Computed values

When PbSnS2 (space group Pmc21) (temperature: 600, bands: hse06, carriers: electrons, doping: 19) is calculated with r²SCAN's bands fitted to HSE06's (with spin-orbit coupling), the HSE06+SOC band gap of the bands used is 0.81 eV. When hexagonal mercury zinc selenide Hg3Zn4Se7 (space group P63) (temperature: 900, bands: hse06, carriers: electrons, doping: 19) is calculated with r²SCAN's bands fitted to HSE06's (with spin-orbit coupling), the HSE06+SOC band gap of the bands used is 1.06 eV.